Compound & Space group & Theory & Absorption cross section per particle volume (C$_{abs}$/V) for a small sphere immersed in water, 400 to 700 nm [μm²/μm³] & Absorption cross section per particle volume (C$_{abs}$/V) for a small sphere immersed in water, 700 to 1350 nm [μm²/μm³] \\
\hline
Ni$_{4}$P$_{4}$VZr$_{4}$ & I4/m & r2SCAN & 13 & 5.6 \\